First-principles data

- Be2SnO4 (space group R-3): r2SCAN density 4.57 g/cm³, energy above competing phases 158 meV/atom, cohesive energy 5.52 eV/atom
- Ni5Pd4 (space group C2/m): r2SCAN density 10.35 g/cm³, energy above competing phases 46 meV/atom, cohesive energy 4.38 eV/atom, states at Fermi level 0.78 per eV per atom
- Li2MgCdTe2Br2 (space group Pmc21): r2SCAN density 3.85 g/cm³, energy above competing phases 43 meV/atom, cohesive energy 2.88 eV/atom
- Li8Hf7N12 (space group C2/m): r2SCAN density 8.60 g/cm³, energy above competing phases 22 meV/atom, cohesive energy 5.77 eV/atom
- Ta10NbPd (space group Cmmm): r2SCAN density 15.40 g/cm³, energy above competing phases 17 meV/atom, cohesive energy 7.57 eV/atom, states at Fermi level 0.86 per eV per atom
- KCu2Sb (space group P-3m1): vdW-DF3-opt2 density 4.57 g/cm³, energy above competing phases 134 meV/atom, states at Fermi level 0.35 per eV per atom
- Pd2Ag5Au5 (space group C2/m): r2SCAN density 14.21 g/cm³, energy above competing phases 4 meV/atom, cohesive energy 3.41 eV/atom, states at Fermi level 0.25 per eV per atom
- TaNi2Pd (space group P21/m): r2SCAN density 12.76 g/cm³, energy above competing phases 55 meV/atom, cohesive energy 5.67 eV/atom, states at Fermi level 0.33 per eV per atom
- Ta7MoN8 (space group P-62m): r2SCAN density 13.55 g/cm³, energy above competing phases 9 meV/atom, cohesive energy 7.48 eV/atom, states at Fermi level 0.18 per eV per atom
- KIr2Sb2 (space group I4/mmm): r2SCAN+rVV10 density 8.97 g/cm³, cohesive energy 4.66 eV/atom, states at Fermi level 0.33 per eV per atom
- GaF2 (space group Pnma): r2SCAN density 4.06 g/cm³, energy above competing phases 99 meV/atom, cohesive energy 3.97 eV/atom
- CoCdGe (space group P4/nmm): r2SCAN density 8.39 g/cm³, energy above competing phases 134 meV/atom, cohesive energy 3.16 eV/atom, states at Fermi level 0.45 per eV per atom
- Hg3(HF)2(OH)3F3 (space group P21): r2SCAN+rVV10 density 6.85 g/cm³, energy above competing phases 35 meV/atom, cohesive energy 2.97 eV/atom
- Rh3Sn (space group P63/mmc): r2SCAN density 11.74 g/cm³, cohesive energy 5.16 eV/atom, states at Fermi level 0.785 per eV per atom
- Li2Cu2Mg2PH4Cl9 (space group P1): r2SCAN density 2.42 g/cm³, energy above competing phases 27 meV/atom, cohesive energy 3.19 eV/atom
- Ba2Ti5HO9 (space group P4/mmm): r2SCAN density 5.56 g/cm³, cohesive energy 6.26 eV/atom, states at Fermi level 0.181 per eV per atom
- HfPtGe (space group Pnma): r2SCAN density 14.71 g/cm³, cohesive energy 6.27 eV/atom, states at Fermi level 0.051 per eV per atom
- NaCl-type MnN: r2SCAN density 6.22 g/cm³
- ScIrMo4O12 (space group Cmm2): r2SCAN+U density 6.57 g/cm³, states at Fermi level 0.068 per eV per atom
- LiScZr2N4 (space group R-3m): r2SCAN density 5.13 g/cm³, energy above competing phases 33 meV/atom, cohesive energy 6.31 eV/atom
- CaHg2F6 (space group P-62m): r2SCAN+rVV10 density 8.30 g/cm³, cohesive energy 3.55 eV/atom
- Sr2As7I (space group P21/m): r2SCAN density 4.86 g/cm³, energy above competing phases 26 meV/atom, cohesive energy 3.21 eV/atom
- BaMn(BO3)2 (space group R-3): r2SCAN+rVV10 density 4.44 g/cm³, energy above competing phases 45 meV/atom, cohesive energy 6.20 eV/atom
- CdIn3GeN5 (space group P2221): r2SCAN density 6.84 g/cm³, energy above competing phases 24 meV/atom, cohesive energy 3.69 eV/atom
- V4Ni12Cu3Zn (space group P21/m): r2SCAN density 8.75 g/cm³, energy above competing phases 19 meV/atom, cohesive energy 4.56 eV/atom, states at Fermi level 0.56 per eV per atom
- Sn3Sb4 (space group R-3m): r2SCAN+rVV10 density 6.87 g/cm³, cohesive energy 3.08 eV/atom, states at Fermi level 0.347 per eV per atom
- Cs3GaCrN4 (space group Pnna): r2SCAN density 4.95 g/cm³, energy above competing phases 89 meV/atom, cohesive energy 3.41 eV/atom
- TaPt2 (space group Pnma): r2SCAN density 19.84 g/cm³, energy above competing phases 145 meV/atom, cohesive energy 7.11 eV/atom, states at Fermi level 0.63 per eV per atom
- Be2SnGe2As2Te (space group P-4m2): r2SCAN density 5.12 g/cm³, energy above competing phases 77 meV/atom, cohesive energy 3.49 eV/atom
- Ti17TaIr18 (space group P4/mmm): r2SCAN density 13.79 g/cm³, energy above competing phases 13 meV/atom, cohesive energy 6.93 eV/atom, states at Fermi level 0.70 per eV per atom
- Sc15Zr21B4C36 (space group P4mm): r2SCAN density 5.24 g/cm³, energy above competing phases 38 meV/atom, cohesive energy 7.11 eV/atom, states at Fermi level 0.18 per eV per atom
- CsTaF6 (space group R-3): r2SCAN density 4.89 g/cm³, energy above competing phases -64 meV/atom, cohesive energy 5.28 eV/atom